Q: What does rev-vdW-DF2 give for SiH3(NiPr2) on p(2×2)-O/Ru(0001), 0.25 ML O in hcp hollows (coverage 0.99 per nm², reacted: split into SiC6H14N (on O and Ru) and 3 × H (on Ru), 3 Si-H bonds opened) (remark: not checked against measurements; other products may be lower)?
A: The reactive adsorption energy from the gas (negative if exothermic) is -3.33 eV.

Task: estimate the DFT-r2SCAN result for an O atom (bonded to 3 Ga; 3.82 Å from the defect) at an O vacancy (charge +2; the missing O was bonded to 3 Ga; nearest metals Ga at 2.0 Å, Ga at 2.2 Å, Ga at 2.4 Å, Zn at 3.1 Å and Ga at 3.1 Å) in amorphous Ga-Zn oxide (Ga:Zn = 2:1) (remark: not checked against measurements; a learned potential made the glass; without the cell's charged background, about 0.2 eV higher per unit of positive charge; with the core hole its sign may differ).
Answer: initial-state O 1s binding-energy shift (relative to its element's mean in the defect-free film) 1.11 eV and initial-state O 1s binding-energy shift (relative to the same atom without the defect) 0.70 eV

Task: estimate the optB88-vdW//rev-vdW-DF2 result for the reaction Mo(N(CH3)2)4* → Mo(N(CH3)2)3* + N(CH3)2* on Si-terminated hexagonal MoSi2(10-11) (remark: this method puts whole depositions too far uphill).
Answer: reaction energy (each species adsorbed separately) -1.37 eV

Q: What does LAK on r²SCAN geometries give for an O atom (bonded to 2 In and 2 Zn at 1.95 to 2.35 Å) in amorphous oxide with a metal composition of In:Ga:Zn = 2:1:3 (no defects, quench #2) (remark: such values missed their lab check; a learned potential made the glass)?
A: The quadrupole coupling C_Q of ¹⁷O is 2.40 MHz.

Task: estimate the detailed balance with unit sticking on r²SCAN+rVV10//rev-vdW-DF2 result for atomic I adsorbed on Si/Ti-terminated Ti5Si3(0001) (remark: the same calculation in rev-vdW-DF2 missed its lab check on binding energies; run without spin, with rev-vdW-DF2's change with spin added; the program warned about an electronic state).
Answer: log10 of the desorption rate constant in s⁻¹ (200 °C) -30.0, log10 of the desorption rate constant in s⁻¹ (300 °C) -22.3 and log10 of the desorption rate constant in s⁻¹ (400 °C) -16.9

Task: estimate the r²SCAN+rVV10 result for HfO2:Ce (Pca2₁, Ce on 6.25% of cation sites) ((111) thin film, in-plane biaxial strain -3%, one Hf30Ce2O64 quasirandom supercell, homogeneous ferroelectric switching along the polar/spacer layer-exchange path).
Answer: volume per cation site (at the transition state) 33.39 Å³ and calculated band gap (at the transition state) 2.59 eV

Task: estimate the dielectric-dependent range-separated hybrid r²SCAN result for Ti_W + H adatom pair in a suspended 2H-WS2 monolayer (remark: depends on the cell's size; the same atoms are lower as another defect; such values missed their lab check).
Answer: transition level above valence band (+1/0) 0.24 eV, transition level below conduction band (+1/0) 2.69 eV and transition level relative to the vacuum level (+1/0) -6.20 eV

Q: What does DFT-r2SCAN give for the (102) twin boundary in monoclinic ZrO2 (remark: not checked against measurements)?
A: The work of separation is 1.97 J/m².

Task: estimate the HSE06 on r²SCAN geometries result for Ge on Ga's site at the threading mixed (a+c) dislocation in GaN (P63mc) (Burgers vector 1/3⟨11-23⟩, line along [0001], glide plane (1-100), lowest core structure found, one defect per 10.4 Å of line) (remark: not checked against measurements).
Answer: most stable charge state (at the core, Fermi level at mid-gap) 1 e, most stable charge state (in the bulk, Fermi level at mid-gap) 1 e and transition level above the bulk valence band (+1/-1, at the core) 2.45 eV

Q: What does ωB97M-V//ωB97X-D3(BJ) give for gaseous Mo(allyl)3⁻ (anion of: tris(allyl)molybdenum)?
A: The ground-state spin multiplicity is 1.

Task: estimate the r²SCAN+rVV10//PBE0-D3(BJ) result for the gas-phase reaction Cu4Cl4 → 4 CuCl (remark: not checked against measurements).
Answer: dissociation enthalpy at 298 K 848.0 kJ/mol

Task: estimate the r²SCAN on HSE06 geometries result for Al on Si's site next to C on Si's site in alpha-quartz SiO2 (P3221) (charge +1, spin 1, about C1 symmetry, nucleus: C with 3 O at 1.25 to 1.29 Å, part of the defect, 2.52 Å from the atom with the most spin) (remark: in a test radical the isotropic part was over 25% off the all-electron value).
Answer: isotropic ¹³C hyperfine coupling a -0.23 MHz and axial ¹³C hyperfine coupling b (A∥ = a + 2b) 0.44 MHz

Task: estimate the r²SCAN-D4//ωB97X-D3(BJ) result for the formation of WOCl2 and CO2 from WO2Cl2 and CO by gas-phase O-atom transfer (remark: the same calculation in ωB97M-V missed its lab check on transition metals' reaction enthalpies; strong spin-orbit coupling is left out).
Answer: reaction enthalpy at 298 K 120.2 kJ/mol

Task: estimate the HSE06 (partly with r²SCAN force constants) + T-matrix and Boltzmann transport result for Si at a substitutional site (Si(Ge)) in Ge (uncharged) (remark: the same calculation in r2SCAN missed its lab check).
Answer: lattice thermal conductivity at 300 K (1e17 defects/cm³) 66.5 W/(m K), lattice thermal conductivity at 300 K (1e18 defects/cm³) 66.4 W/(m K), lattice thermal conductivity at 300 K (1e19 defects/cm³) 65.5 W/(m K), lattice thermal conductivity at 300 K (1e20 defects/cm³) 58.8 W/(m K) and lattice thermal conductivity at 300 K (1e21 defects/cm³) 38.1 W/(m K)

Q: What does RPBE give for an isolated Mo adatom at an Ag-alloyed close-packed step edge on Mo(110) (Ag in alternate edge sites) (remark: the adatom is metastable, as it's lower once it enters or rearranges the surface; the added element's arrangement is assumed)?
A: The energy at the step's foot relative to the terrace is -0.527 eV.

Q: What does r²SCAN+rVV10 give for a C atom (bonded to H and 2 C; C-C 1.41 Å; one of 3 alike) of intact adsorbed MgCp2 on a-Al2O3 (7.2 OH/nm²) (adsorbate coverage of 0.90 per nm²) (remark: one small patch, and a learned potential made the glass; the surface is metastable, as it has a lower form; partly dissociated, with a bond stretched by over 18%; a bond of the surface opens)?
A: The bond length C-H is 1.08 Å and the height above the adsorbate-free surface's top heavy atom is 0.8 Å.